DFT results

Ca2RuO4 (Cmce), -1% biaxial strain in the (001) plane by PBEsol (remark: doubtful) => E(ε) − E(0) 1.923 meV atom⁻¹, average in-plane normal stress (+ tensile, − compressive) -2.276 GPa
monoclinic RuPtGeSi (P21) by WC (remark: doubtful: it includes the strain energy of another functional's geometry) => ΔHf -0.43 eV atom⁻¹
W3MoO12 (Amm2), -1% uniaxial strain along [100] by PBEsol (remark: doubtful) => electron band mass 0.23 m_e
monoclinic HfZrTi2O8 (C2/m), (100) biaxial strain, ε∥ = +1%, ε⊥ = 0 by r²SCAN => mean nearest-neighbour (NN) spacing 2.004 Å, min. Hf–1NN distance 2.065 Å, longest Hf bond length in the first coordination shell 2.104 Å
ZrW2N3 (C2/m) by PBE => atomic volume 10.9 Å^3/atom
rhombohedral SnGeSi6 (R3m), at 2 GPa by PBE => a 7.921 Å, c-axis length 9.673 Å, density ρ 3.410 g/cc, mean nearest-neighbour (NN) spacing 2.401 Å, min. Ge–1NN distance 2.415 Å, longest Ge bond length in the first coordination shell 2.567 Å
CoCl2, sheet, +1% uniaxial strain in its plane, at right angles to a shortest lattice vector by HSEsol => net magnetic moment μ 1.00 μB per atom
WTe2, sheet, +3% biaxial strain in its plane by Stillinger-Weber (force field) => lowest optical-branch frequency at the BZ center (negative for an imaginary mode) 111.5 cm-1